DFT results

| crystal | space group | functional | result |
|---|---|---|---|
| ZrFeP | Pnma, no. 62 | r2SCAN | elastic constant (C11) 303 GPa; elastic constant (C12) 131 GPa; elastic constant (C13) 76.2 GPa; elastic constant (C22) 278 GPa; elastic constant (C23) 103 GPa; elastic constant (C33) 239 GPa |
| Ca4As2Se | Fd-3m, no. 227 | r2SCAN+rVV10 | bulk over shear modulus 3.21; longitudinal sound speed 4.37 km/s; transverse sound speed 2.05 km/s; mean sound speed 2.31 km/s; Debye temperature 216 K; minimum lattice thermal conductivity 0.46 W/(m K) |
| Sr2BiGaS5 | Cmc21 | r2SCAN+rVV10 | bulk modulus 51 GPa |
| Ce2Ru3Ge5 | Ibam, no. 72 | r2SCAN | nearest neighbours (Ru–Ge) 2.45 Å; nearest neighbours (Ce–Ge) 3.01 Å |